First-principles data

compound & space group & system & functional & remark & result \\
\hline
HfNbMnCo & F-43m & (110) surface, 4.3 Å film & r2SCAN & - & density of states within about 0.2 eV of the Fermi level 0.862 states/eV per atom; spin polarisation near the Fermi level -44.25 %; largest spin moment on one atom 3.157 μB \\
orthorhombic WTiMo₂Se₈ & Imm2, orthorhombic & neutral Mo antisite on the Se site (site 1 of 4), 24-atom supercell, referenced to the pure elements & rVV10 & doubtful: the cells may differ in a second way, such as a distortion that only some of them made, so their differences needn't come from the stated change & formation energy 3.58 eV \\
tetragonal La$_{2}$Ni$_{2}$Ga & P4/mbm, #127 & (100) surface, 3.6 Å thick film & PBEsol & doubtful & density of states within about 0.2 eV of the Fermi level 0.758 states/eV per atom \\
tetragonal PdTl$_{2}$BrCl$_{5}$ & I4mm, #107 & - & r2SCAN & - & formation energy -0.89 eV/atom \\
hexagonal YbNiAl & P$\bar{6}$2m, #189 & (10$\bar{1}$0) surface, 17.1 Å thick film & PBEsol & - & surface energy 1.44 J/m2 \\
BaCaSn & - & (001) slab, ~10 Å thick, outermost Ba replaced by Pd & r2SCAN & - & work function 3.37 eV \\
orthorhombic HfZr$_{3}$O$_{8}$ & C222, #21 & neutral interstitial Hf, 36-site supercell & HSE06 & doubtful: a label or description may not fit the structure that was computed & computed widest gap near the Fermi level 3.689 eV; computed gap between filled and empty levels 1.038 eV \\
rhombohedral Y$_{2}$Pd$_{6}$B & R$\bar{3}$m, #166 & (0001) surface, 18.5 Å thick film & vdW-DF3-opt2 & - & density of states within about 0.2 eV of the Fermi level 0.476 states/eV per atom \\